Calculations on gaseous BMeCl2 (name: dichloro(methyl)borane) with ωB97M-V//ωB97X-D3(BJ) (remark: the ion is at best metastable) yield a B 2p share of the extra electron's orbital in the relaxed anion of 46 %, a Cl 3p share of the extra electron's orbital in the relaxed anion of 17 %, a B 2s share of the extra electron's orbital in the relaxed anion of 14 %, a H 1s share of the extra electron's orbital in the relaxed anion of 6 %, a share of the extra electron's orbital in the relaxed anion that lies outside the free atoms' occupied shells of 16 % and a root-mean-square radius of the extra electron's orbital in the relaxed anion of 2.0 Å.

Calculations on gaseous BEt2Cl (name: chlorodiethylborane) with ωB97M-V//ωB97X-D3(BJ) (remark: the ion is at best metastable) yield a B 2p share of the extra electron's orbital in the relaxed anion of 60 %, a B 2s share of the extra electron's orbital in the relaxed anion of 7 %, a Cl 3p share of the extra electron's orbital in the relaxed anion of 7 %, a H 1s share of the extra electron's orbital in the relaxed anion of 7 %, a C 2p share of the extra electron's orbital in the relaxed anion of 4 % and a share of the extra electron's orbital in the relaxed anion that lies outside the free atoms' occupied shells of 12 %.